Task: estimate the GGA-PBEsol result for a neutral vacancy on the Ti sublattice (V(Ti)) in orthorhombic TiTaSi4 (#22) (36-atom cell).
Answer: N(E) within ~0.4 eV of EF 0.303 states/eV per atom

Q: What does r²SCAN+rVV10 give for a B atom occupying a C lattice site (B(C)) (next to 2 Ta and 4 W) in orthorhombic TaW3C4 (#25) (1 in 16)?
A: The N(E) within ~0.4 eV of EF is 0.369 states/eV per atom.

Q: What does GGA-PBEsol give for In substituting for Sn in CdSnAs2 (R-3m) (1 in 7)?
A: The N(E) within ~0.4 eV of EF is 0.514 states/eV per atom.

Q: What does AM05 give for Bi substituting for Sn (site 1 of 3) in SiSn (P3m1) (1 in 12) (remark: doubtful)?
A: The N(E) within ~0.4 eV of EF is 0.229 states/eV per atom.

Task: estimate the r²SCAN result for famatinite-type Cu3SbSe4.
Answer: N(E) within ~0.4 eV of EF 0.403 states/eV per atom

Q: What does vdW-DF-cx give for a Bi atom occupying a Nb lattice site (Bi(Nb)) in hexagonal NbWO4 (#187) (1 in 4)?
A: The N(E) within ~0.4 eV of EF is 0.072 states/eV per atom.

Task: estimate the rSCAN result for Li11Mg (P-6m2).
Answer: N(E) within ~0.4 eV of EF 0.411 states/eV per atom

Task: estimate the GGA-PBEsol result for a sheet of ReWS4.
Answer: N(E) within ~0.4 eV of EF 0.392 states/eV per atom and largest normal-mode wavenumber at the simulation cell's Brillouin-zone center 395.8 1/cm

Task: estimate the GGA-PBEsol result for a Pb atom occupying an Al lattice site (Pb(Al)) in B2 nickel monoaluminide (#221) (1 in 16).
Answer: N(E) within ~0.4 eV of EF 0.420 states/eV per atom

Task: estimate the r²SCAN+SOC result for a P atom occupying a C lattice site (P(C)) (next to 3 Hf and 3 W) in rhombohedral Hf2W2C3 (#166) (1 in 12).
Answer: N(E) within ~0.4 eV of EF 0.459 states/eV per atom

Q: What does GGA-PBEsol give for a neutral vacancy on the Pt sublattice (V(Pt)) in trigonal RhPt2 (#164) (under +1.5% of biaxial strain in the (0001) plane ({111} on the underlying cubic axes), 27-atom cell)?
A: The N(E) within ~0.4 eV of EF is 1.612 states/eV per atom.

Task: estimate the GGA-PBE result for a neutral Mn-on-Ta antisite defect (Mn(Ta)) (site 2 of 2) in hexagonal Ta4MnS8 (#194) (26-atom cell).
Answer: N(E) within ~0.4 eV of EF 0.272 states/eV per atom, spin polarization around the Fermi energy 33.54 %, net spin magnetisation per cell 8.956 μB and largest on-site spin moment 3.829 μB

Task: estimate the GGA-PBEsol result for a neutral vacancy on the Ni sublattice (V(Ni)) (next to 2 Ag and 10 Ni) in cubic Ni7Ag (#225) (32-atom cell).
Answer: N(E) within ~0.4 eV of EF 1.541 states/eV per atom, spin polarization around the Fermi energy -58.22 %, net spin magnetisation per cell 14.87 μB and largest on-site spin moment 0.630 μB

Task: estimate the r²SCAN result for Co3Ni4Cu (P3m1).
Answer: N(E) within ~0.4 eV of EF 0.966 states/eV per atom, spin polarization around the Fermi energy -71.08 % and largest on-site spin moment 1.901 μB

Q: What does GGA-PBEsol give for a neutral Pd-on-Co antisite in FeCoPd (Imm2) (27-atom cell)?
A: The N(E) within ~0.4 eV of EF is 1.046 states/eV per atom, the spin polarization around the Fermi energy is -59.89 %, the net spin magnetisation per cell is 42.22 μB and the largest on-site spin moment is 2.802 μB.

Q: What does DFT-LDA give for niobium (remark: doubtful)?
A: The N(E) within ~0.4 eV of EF is 1.397 states/eV per atom.